Relaxed structures from a DFT study of Cu on In's site at the P core of the 30° Shockley partial in InP (F-43m)

They can include metastable forms and reference structures, such as a clean host or a free molecule. Learned potentials proposed many of the starting structures, and made any amorphous part.

The defect in the dipole's cell (CuIn287P288, charge -1, net moment 1 μB), relaxed in r2SCAN:
576
Lattice="22.3452 -20.4671 0.9988 21.172 20.4671 -0.9253 0 0 16.707" pbc="T T T"
P 13.007 9.787 -0.406
In 27.549 7.231 -0.255
P 27.518 9.783 -0.257
In 15.435 10.629 -0.276
In 29.909 10.674 -0.346
P 15.468 13.193 -0.251
P 17.895 6.387 -0.228
P 25.144 6.376 -0.195
In 20.313 7.227 -0.192
P 20.287 9.782 -0.207
In 22.702 10.631 -0.203
P 22.704 13.186 -0.162
In 17.895 14.042 -0.173
In 25.113 14.042 -0.204
In 25.215 3.822 -0.134
P 17.97 16.601 -0.079
P 25.16 16.592 -0.117
In 20.399 17.467 -0.057
In 15.84 0.434 0.03
In 22.934 0.413 0.025
P 13.516 -0.489 0.127
In 27.994 -2.982 0.237
P 11.1 -3.943 0.31
In 13.46 -3.049 0.267
P 30.529 -7.232 0.392
In 11.154 -6.448 0.45
P 32.975 -3.743 0.371
In 32.949 -6.326 0.485
P 8.737 -7.262 0.607
In 6.409 -3.047 0.657
In 35.418 -2.932 0.847
P 6.405 -0.469 0.859
In 4.087 0.453 0.987
P 42.963 -0.44 1.098
In 40.571 0.425 1.163
P 4.418 2.994 1.245
P 35.623 -0.396 1.275
In 6.878 3.806 1.301
P 6.928 6.372 1.421
In 35.932 3.9 1.516
P 9.978 -0.641 1.604
P 35.967 6.448 1.555
In 9.363 7.196 1.616
P 11.895 2.917 1.719
P 33.526 3.134 1.694
In 31.144 7.302 1.7
P 31.127 9.844 1.725
In 11.796 10.667 1.664
In 14.299 3.82 1.843
P 14.245 6.381 1.763
P 28.763 6.392 1.827
P 16.655 9.787 1.823
In 26.316 10.636 1.837
In 28.822 3.834 1.89
P 21.525 6.376 1.904
In 16.668 7.227 1.85
In 23.936 7.226 1.894
P 23.907 9.781 1.883
In 19.077 10.633 1.88
P 19.096 13.192 1.919
P 26.312 13.188 1.874
In 21.514 14.046 1.934
P 31.272 -0.453 1.995
P 19.181 2.974 1.953
P 26.426 2.97 1.958
In 21.592 3.82 1.969
P 21.58 16.604 2.027
In 24.002 17.465 1.99
P 24.174 -0.443 2.111
In 12.238 0.393 2.126
In 19.337 0.422 2.134
In 26.572 0.417 2.074
In 21.943 -16.621 2.248
P 16.939 -0.427 2.182
P 19.532 -17.482 2.295
P 22.007 -14.062 2.335
In 24.425 -13.215 2.341
In 21.989 -6.393 2.339
P 21.923 -3.837 2.262
In 17.067 -2.983 2.287
In 24.336 -2.995 2.271
In 33.517 0.667 2.311
In 17.2 -13.185 2.395
P 24.445 -10.654 2.372
P 17.198 -10.633 2.423
In 19.606 -9.79 2.374
In 26.867 -9.813 2.417
P 26.856 -7.251 2.386
P 19.579 -7.235 2.356
In 14.736 -6.392 2.442
P 14.672 -3.842 2.385
P 29.233 -3.84 2.358
In 9.974 -3.112 2.42
In 31.654 -2.958 2.399
In 12.361 -9.777 2.549
In 29.278 -6.399 2.461
P 31.728 -10.691 2.562
P 12.331 -7.226 2.576
P 34.164 -7.221 2.6
In 7.544 -6.42 2.706
In 36.6 -6.402 2.826
P 7.561 -3.875 2.765
In 7.841 0.401 2.781
P 36.662 -3.84 2.916
In 39.112 -3.009 3.016
P 2.983 -0.44 3.096
P 39.372 -0.458 3.235
In 0.597 0.431 3.158
In 36.987 0.385 3.341
P 8.14 2.911 3.382
P 37.101 2.967 3.567
In 10.593 3.713 3.744
P 10.586 6.303 3.728
In 34.769 7.291 3.657
In 32.372 3.999 3.805
P 32.342 6.524 3.793
In 13.001 7.208 3.833
P 13.007 9.785 3.773
In 29.926 10.668 3.83
In 27.555 7.243 3.918
P 27.525 9.795 3.918
In 15.432 10.635 3.901
P 15.458 13.201 3.928
P 15.524 2.967 3.97
P 30.032 2.973 3.966
In 17.948 3.814 4.026
In 25.215 3.824 4.039
P 17.888 6.373 3.951
P 25.151 6.38 3.979
In 20.307 7.222 3.987
P 20.288 9.781 3.97
In 22.704 10.635 3.974
P 22.72 13.194 4.013
In 17.885 14.042 4.01
In 25.134 14.053 3.975
In 30.115 0.396 4.114
P 22.814 2.969 4.064
P 17.951 16.601 4.111
P 25.198 16.614 4.062
In 20.378 17.462 4.123
P 27.73 -0.453 4.201
P 20.579 -0.438 4.208
In 15.648 0.418 4.235
In 22.971 0.417 4.191
P 23.136 -17.476 4.334
In 25.562 -16.621 4.338
In 20.704 -2.992 4.343
In 18.324 -16.623 4.393
P 25.632 -14.06 4.434
In 20.798 -13.207 4.428
P 23.205 -7.244 4.436
In 18.367 -6.39 4.446
P 18.302 -3.837 4.37
P 25.561 -3.849 4.379
In 27.98 -2.997 4.421
P 13.213 -0.439 4.366
P 18.388 -14.061 4.471
In 28.06 -13.221 4.499
P 28.093 -10.655 4.517
P 20.81 -10.647 4.462
In 15.994 -9.79 4.522
In 23.226 -9.802 4.457
P 15.965 -7.242 4.513
In 25.625 -6.406 4.463
P 32.99 -3.734 4.546
In 13.459 -2.994 4.468
P 13.589 -10.634 4.607
In 30.52 -9.803 4.629
P 30.533 -7.227 4.569
In 11.111 -6.346 4.665
In 32.953 -6.32 4.66
P 11.041 -3.763 4.672
P 8.73 -7.252 4.794
In 6.449 -3.003 4.895
In 35.458 -2.975 5.015
P 6.748 -0.441 4.993
In 4.307 0.418 5.133
In 33.584 0.661 5.152
P 42.887 -0.443 5.289
In 40.5 0.429 5.368
P 4.45 2.977 5.412
P 35.831 -0.468 5.467
In 6.892 3.805 5.462
P 6.936 6.372 5.586
In 35.954 3.91 5.671
P 35.971 6.458 5.735
In 9.367 7.199 5.786
In 11.796 10.67 5.84
P 11.84 2.88 5.928
P 33.565 3.112 5.859
P 14.229 6.357 5.945
In 31.137 7.306 5.902
P 31.126 9.845 5.912
In 14.269 3.788 6.033
In 28.81 3.837 6.034
P 28.756 6.394 6.002
In 16.656 7.214 6.026
P 16.65 9.777 5.996
In 26.313 10.626 6.017
P 19.189 2.974 6.128
P 26.417 2.969 6.133
In 21.599 3.82 6.145
P 21.527 6.375 6.079
In 23.938 7.223 6.067
P 23.904 9.777 6.06
In 19.073 10.626 6.055
P 19.098 13.186 6.091
P 26.301 13.177 6.06
In 21.516 14.044 6.107
P 31.466 -0.384 6.186
P 21.582 16.603 6.194
In 23.998 17.475 6.161
P 16.963 -0.437 6.282
P 24.148 -0.447 6.305
In 19.355 0.422 6.269
In 26.537 0.416 6.277
In 21.929 -16.617 6.427
P 21.916 -3.839 6.447
P 19.516 -17.479 6.473
P 22.002 -14.058 6.512
In 24.419 -13.204 6.519
P 24.446 -10.645 6.548
P 19.574 -7.234 6.541
In 21.986 -6.395 6.52
P 14.7 -3.854 6.532
P 29.258 -3.818 6.531
In 17.09 -2.991 6.453
In 24.33 -2.998 6.452
In 17.205 -13.182 6.572
P 17.197 -10.63 6.609
In 19.606 -9.789 6.555
In 26.87 -9.804 6.597
P 26.866 -7.241 6.562
In 14.75 -6.407 6.604
In 29.289 -6.383 6.637
In 31.681 -2.913 6.572
In 12.1 0.39 6.568
P 31.73 -10.689 6.736
In 12.372 -9.813 6.7
P 12.353 -7.269 6.696
P 34.162 -7.22 6.778
In 7.533 -6.448 6.907
In 9.931 -3.112 6.923
In 36.597 -6.402 7.015
P 7.527 -3.903 6.998
P 36.651 -3.842 7.123
In 39.094 -2.993 7.205
P 3.012 -0.428 7.19
In 7.689 0.434 7.232
In 0.618 0.433 7.277
P 39.306 -0.438 7.455
In 36.916 0.463 7.593
P 8.094 2.959 7.582
P 9.935 -0.64 7.756
P 37.098 3.016 7.755
In 34.758 7.298 7.841
In 10.564 3.735 7.947
P 10.576 6.319 7.907
P 13.007 9.788 7.948
In 32.362 3.91 7.955
P 32.352 6.461 7.963
In 12.996 7.212 8.011
In 29.91 10.653 8.015
P 15.553 2.972 8.144
P 29.998 3.003 8.132
P 17.894 6.387 8.126
In 27.548 7.225 8.1
P 20.286 9.782 8.147
P 27.514 9.778 8.099
In 15.436 10.63 8.078
P 15.469 13.193 8.103
In 30.18 0.458 8.222
P 22.81 2.966 8.245
In 17.963 3.833 8.199
In 25.215 3.82 8.22
P 25.143 6.374 8.159
In 20.313 7.227 8.162
In 22.701 10.631 8.153
P 22.704 13.186 8.193
In 17.895 14.042 8.181
In 25.115 14.037 8.161
P 25.142 16.592 8.244
P 27.788 -0.436 8.35
P 17.973 16.601 8.276
In 20.402 17.468 8.302
P 20.531 -0.434 8.395
In 15.85 0.435 8.392
In 22.934 0.412 8.379
P 23.142 -17.476 8.501
In 25.568 -16.621 8.5
In 20.69 -2.987 8.524
P 13.516 -0.485 8.501
In 18.334 -16.614 8.579
P 25.634 -14.061 8.6
In 20.801 -13.204 8.609
P 20.816 -10.645 8.638
In 23.231 -9.8 8.636
P 23.213 -7.242 8.612
In 18.353 -6.386 8.628
In 25.631 -6.399 8.638
P 18.284 -3.83 8.562
P 25.574 -3.841 8.553
In 27.993 -2.982 8.589
P 18.392 -14.055 8.65
In 28.065 -13.231 8.67
P 28.093 -10.662 8.692
In 15.978 -9.785 8.704
P 15.947 -7.232 8.702
P 30.529 -7.231 8.746
P 32.976 -3.743 8.724
In 13.541 -3.045 8.655
P 13.567 -10.616 8.804
In 30.519 -9.807 8.805
In 11.182 -6.558 8.847
In 32.949 -6.326 8.838
P 11.219 -4.046 8.87
P 8.739 -7.278 8.977
In 6.369 -3.013 9.108
In 35.419 -2.932 9.2
P 6.402 -0.447 9.231
In 4.071 0.46 9.352
P 42.963 -0.439 9.453
In 40.57 0.426 9.516
P 35.623 -0.395 9.627
P 4.412 2.999 9.601
In 6.869 3.819 9.667
P 6.925 6.381 9.778
In 35.931 3.899 9.869
P 35.968 6.447 9.91
P 9.981 -0.67 10.001
P 33.526 3.132 10.047
In 9.362 7.198 9.973
In 11.795 10.668 10.019
P 11.889 2.914 10.076
P 14.243 6.379 10.117
In 31.145 7.3 10.058
P 31.129 9.841 10.089
In 14.296 3.817 10.2
In 28.822 3.834 10.244
P 28.763 6.391 10.183
In 16.667 7.225 10.205
In 23.936 7.226 10.248
P 16.655 9.786 10.177
P 23.906 9.78 10.238
In 19.076 10.633 10.235
In 26.315 10.635 10.197
P 26.311 13.186 10.234
P 31.272 -0.453 10.348
P 19.181 2.974 10.308
P 26.426 2.97 10.312
In 21.592 3.821 10.323
P 21.525 6.376 10.258
P 19.096 13.192 10.273
In 21.514 14.046 10.292
In 26.572 0.416 10.428
P 21.584 16.604 10.386
In 24.008 17.463 10.371
P 16.939 -0.428 10.544
P 24.174 -0.443 10.464
In 12.237 0.397 10.514
In 19.337 0.422 10.49
P 19.532 -17.481 10.648
In 21.942 -16.621 10.603
P 21.924 -3.838 10.616
In 24.337 -2.995 10.624
P 22.007 -14.061 10.688
In 17.2 -13.185 10.749
In 24.425 -13.215 10.696
P 24.445 -10.654 10.726
In 19.606 -9.79 10.728
P 26.856 -7.252 10.74
P 19.579 -7.235 10.711
In 21.99 -6.393 10.693
P 29.232 -3.84 10.711
In 17.079 -2.983 10.658
In 33.517 0.666 10.666
P 17.198 -10.633 10.779
In 26.867 -9.814 10.773
In 14.733 -6.393 10.803
In 29.277 -6.399 10.814
P 14.689 -3.84 10.78
In 31.653 -2.958 10.752
P 31.728 -10.689 10.916
In 12.367 -9.787 10.928
In 10.013 -3.134 10.928
P 12.337 -7.243 10.989
P 34.164 -7.221 10.954
In 7.545 -6.427 11.084
P 7.577 -3.883 11.143
In 36.6 -6.402 11.18
In 7.84 0.4 11.172
P 36.662 -3.84 11.27
In 39.112 -3.01 11.37
P 2.981 -0.441 11.46
In 0.595 0.431 11.515
P 39.372 -0.459 11.588
In 36.987 0.383 11.694
P 8.142 2.914 11.735
P 37.101 2.965 11.921
In 34.772 7.285 12.017
In 10.597 3.712 12.113
P 10.585 6.303 12.082
P 32.344 6.521 12.149
P 13.006 9.783 12.126
In 32.373 3.996 12.16
In 13 7.206 12.19
In 29.928 10.689 12.189
P 15.522 2.963 12.324
P 30.033 2.972 12.32
P 17.887 6.372 12.305
P 25.154 6.382 12.334
In 20.305 7.222 12.341
In 27.557 7.248 12.273
P 20.289 9.78 12.323
P 27.53 9.8 12.274
In 15.431 10.634 12.256
In 22.704 10.636 12.33
P 15.457 13.2 12.281
In 25.134 14.058 12.341
P 22.815 2.97 12.418
In 17.944 3.812 12.381
In 25.216 3.826 12.393
P 22.721 13.194 12.367
In 17.885 14.041 12.363
P 25.231 16.615 12.426
In 22.973 0.418 12.544
In 30.115 0.395 12.468
P 17.95 16.599 12.465
In 20.376 17.461 12.48
P 27.73 -0.453 12.554
P 20.581 -0.438 12.562
In 15.632 0.41 12.596
P 23.136 -17.476 12.69
In 18.323 -16.623 12.747
In 25.562 -16.621 12.7
P 18.311 -3.838 12.735
P 25.562 -3.849 12.733
In 20.71 -2.991 12.7
P 13.207 -0.445 12.736
P 18.389 -14.061 12.825
P 25.632 -14.061 12.789
In 20.798 -13.207 12.782
P 20.811 -10.647 12.815
In 23.226 -9.802 12.811
P 23.205 -7.244 12.789
In 18.366 -6.391 12.802
In 25.625 -6.406 12.817
In 13.374 -3.018 12.839
In 27.98 -2.997 12.774
In 28.061 -13.225 12.862
P 28.093 -10.657 12.874
In 15.995 -9.787 12.879
P 15.967 -7.24 12.872
P 30.532 -7.227 12.922
P 32.989 -3.734 12.899
P 13.596 -10.643 12.977
In 30.519 -9.803 12.984
In 32.953 -6.32 13.014
In 11.093 -6.243 13.047
P 8.737 -7.238 13.165
P 10.963 -3.681 13.232
In 6.518 -3.041 13.333
In 35.457 -2.975 13.368
P 6.745 -0.459 13.358
In 4.317 0.411 13.497
In 33.585 0.659 13.505
P 42.884 -0.445 13.644
In 40.499 0.429 13.722
P 35.831 -0.469 13.821
P 4.454 2.972 13.768
In 6.903 3.783 13.832
P 6.939 6.357 13.945
In 35.956 3.906 14.026
P 35.975 6.452 14.092
In 9.367 7.196 14.141
P 33.566 3.109 14.214
In 11.795 10.669 14.193
P 11.833 2.85 14.279
P 14.227 6.346 14.298
In 31.138 7.311 14.255
P 16.649 9.773 14.35
P 31.127 9.849 14.266
In 14.253 3.772 14.385
In 28.811 3.839 14.387
P 21.529 6.378 14.432
P 28.757 6.396 14.355
In 16.651 7.209 14.379
In 23.94 7.228 14.421
P 23.911 9.783 14.413
In 19.071 10.624 14.409
In 26.32 10.643 14.37
P 19.097 13.184 14.444
P 26.319 13.191 14.414
P 31.466 -0.385 14.539
P 19.19 2.975 14.48
P 26.418 2.971 14.487
In 21.599 3.822 14.498
In 21.515 14.043 14.461
P 21.583 16.601 14.546
In 24.005 17.464 14.512
P 16.965 -0.437 14.634
In 19.354 0.423 14.622
In 26.538 0.417 14.631
P 24.15 -0.446 14.658
P 19.515 -17.479 14.826
In 21.929 -16.617 14.782
P 21.921 -3.839 14.803
In 17.075 -2.991 14.806
In 24.332 -2.997 14.807
P 22.002 -14.058 14.866
In 17.206 -13.182 14.926
In 24.418 -13.204 14.874
P 24.446 -10.645 14.902
In 19.607 -9.789 14.909
P 19.576 -7.234 14.895
P 26.866 -7.241 14.916
In 21.987 -6.394 14.874
P 14.691 -3.847 14.881
P 29.258 -3.818 14.885
In 31.68 -2.914 14.925
In 12.006 0.325 14.931
P 17.199 -10.63 14.963
In 26.87 -9.804 14.952
P 12.343 -7.252 15.045
In 14.737 -6.394 14.957
In 29.289 -6.383 14.991
P 31.729 -10.691 15.09
In 12.366 -9.79 15.053
P 34.162 -7.221 15.131
In 7.535 -6.348 15.258
Cu 9.933 -3.065 15.265
In 36.596 -6.403 15.369
P 7.764 -3.836 15.365
P 36.649 -3.842 15.477
P 3.008 -0.435 15.542
In 39.092 -2.994 15.558
In 0.62 0.431 15.63
In 7.765 0.368 15.584
P 39.306 -0.439 15.809
In 36.917 0.461 15.947
P 8.115 2.918 15.941
P 9.938 -0.862 16.068
P 37.099 3.014 16.111
In 34.758 7.299 16.191
In 10.569 3.731 16.291
In 32.362 3.91 16.308
P 10.579 6.316 16.26
P 32.353 6.461 16.315
In 12.997 7.211 16.362
P 15.552 2.973 16.494
P 29.999 3.004 16.486
In 17.961 3.833 16.55
In 30.181 0.459 16.575
P 22.811 2.967 16.598
P 20.532 -0.433 16.747
P 27.789 -0.435 16.703
P 23.144 -17.477 16.854
In 18.334 -16.615 16.933
In 25.572 -16.624 16.853
P 18.284 -3.83 16.91
P 25.575 -3.84 16.907
In 20.689 -2.986 16.877
P 18.393 -14.055 17.004
P 25.635 -14.063 16.954
In 20.801 -13.204 16.962
In 28.067 -13.235 17.023
P 28.093 -10.665 17.046
P 20.817 -10.646 16.992
In 23.231 -9.799 16.989
P 15.946 -7.231 17.049
P 23.213 -7.241 16.966
In 18.351 -6.386 16.98
In 25.632 -6.398 16.992
P 13.568 -10.615 17.147
In 15.978 -9.783 17.055
In 30.518 -9.808 17.159
